Calculated properties

Ni2CuSn in F-43m was studied in DFT (PBEsol), where its density of states within about 0.2 eV of the Fermi level equals 0.547 states/eV per atom and its mean Fermi velocity equals 6.237 10⁵ m/s.